| Crystal | Symmetry | Case | Theory | Remark | Result | measured |
|---|---|---|---|---|---|---|
| HfZrTiN₃ | No. 156 | vanadium atom occupying a Hf lattice site, 1/4 substitution | PET-MAD-S 1.6 (machine-learned potential) | - | substitutional energy 1.7 eV | - |
| HfTi2 | C2/m | (110) surface, 11.5 Å film | LDA | - | electronic DOS in a window of about ±0.2 eV centered on the Fermi energy 1.268 states/eV per atom | - |
| La₂Pd₄AsP₃ | No. 38 | - | PBE | doubtful: it includes the strain energy of another functional's geometry | E_form -1.0 eV atom⁻¹ | - |
| AgCuAl₂ (100) | No. 44 | 8.7 Å thick film | PBE+D4 | - | workfunction 4.1 eV | - |
| Zr₂Si (101) | No. 140 | 8.2 Å thick film | PBEsol | - | surface energy 2.2 J/m² | - |
| PtCuAl₄ | No. 97 | Zn atom occupying an Al lattice site, 1/16 substitution | PBE | - | unit-cell parameter a 6.138 Å; lattice parameter c 4.986 Å; average of the 15 shortest interatomic distances from the doping site 2.996 Å; relative variation of the volume per atom -0.067 % | - |
| NbWTe₄ | No. 187 | - | rev-vdW-DF2 | doubtful | electronic DOS in a window of about ±0.4 eV centered on the Fermi energy 0.469 states/eV per atom | - |
| Mg3Sn | P63/mmc | - | PBEsol | without LO-TO splitting | highest-frequency Γ mode without LO–TO splitting 250 cm⁻¹ | - |
| YInN₂ (110) | No. 123 | 4.8 Å thick film | PBE | - | average nearest-neighbor distance ⟨d_NN⟩ 2.295 Å; extent of the slab's atomic coordinates along the surface normal 2.452 Å; shortest nearest-neighbor distance 2.285 Å | - |
| Ga₂NP (11-20) | No. 156 | 7.0 Å thick film | PW91 | - | E_vac − E_CBM 4.2 eV | - |
| alpha-quartz SiO2 | P3221 | (0001) surface, 7.3 Å film | PBE | - | E_vac − E_CBM 4.8 eV | SiO2 (amorphous): electron affinity 0.9 eV (300 K, approximate) |
| Sb₂Se₃ | No. 62 | 2D slab, 2-layer slab | HSE06@PBE | - | E_vac − E_CBM 4.0 eV | Sb2Se3 (Pnma): electron affinity 4.15 eV |